{"compound": "Nb2W5", "space_group": "#12", "system": "(001)-oriented surface, 10.5 Å slab", "method": "DFT (PBEsol)", "DOS within ~0.2 eV of E_F [states/eV per atom]": 0.855}
{"compound": "platinum ditelluride", "system": "(10-10) thin film, approximately 14 Å thick, with S on the outermost Te sites", "method": "DFT-LDA", "remark": "doubtful", "DOS within ~0.2 eV of E_F [states/eV per atom]": 0.494}
{"compound": "PtTe", "space_group": "P63/mmc", "method": "DFT (PBEsol)", "DOS within ~0.2 eV of E_F [states/eV per atom]": 0.562}
{"compound": "Zr3NbC4", "space_group": "R-3m", "system": "(11-20) surface, 8.2 Å film", "method": "DFT (PBE)", "DOS within ~0.2 eV of E_F [states/eV per atom]": 0.313}
{"compound": "ordered Hf0.2Ti0.8N", "space_group": "#71", "system": "(001)-oriented surface, 7.6 Å slab", "method": "DFT (PBEsol)", "DOS within ~0.2 eV of E_F [states/eV per atom]": 0.518}
{"compound": "MnP-type nickel monogermanide", "system": "(100)-oriented surface, 10.8 Å slab", "method": "DFT (PBEsol)", "DOS within ~0.2 eV of E_F [states/eV per atom]": 0.461}
{"compound": "ScTaFeCo", "space_group": "#99", "system": "(110)-oriented surface, 4.3 Å slab", "method": "r2SCAN meta-GGA", "DOS within ~0.2 eV of E_F [states/eV per atom]": 0.797, "maximum local spin moment [μB]": 2.227}
{"compound": "platinum digermanide", "space_group": "#58", "system": "(010)-oriented surface, 12.4 Å slab", "method": "r2SCAN meta-GGA", "DOS within ~0.2 eV of E_F [states/eV per atom]": 0.408}
{"compound": "Pd3Zn", "space_group": "#194", "method": "DFT-LDA", "DOS within ~0.2 eV of E_F [states/eV per atom]": 1.107}
{"compound": "CoCu", "space_group": "P-3m1", "system": "(10-10) surface, 6.5 Å film", "method": "DFT (PBE)", "DOS within ~0.2 eV of E_F [states/eV per atom]": 0.766, "spin polarization near the Fermi level [%]": -60.16, "maximum local spin moment [μB]": 1.745}
{"compound": "alpha-elemental tantalum", "method": "DFT (PBE)", "DOS within ~0.2 eV of E_F [states/eV per atom]": 1.353, "Fermi velocity averaged over the Fermi surface [10⁵ m/s]": 5.865}
{"compound": "FeB-type titanium monosilicide", "method": "BLYP", "DOS within ~0.2 eV of E_F [states/eV per atom]": 0.322}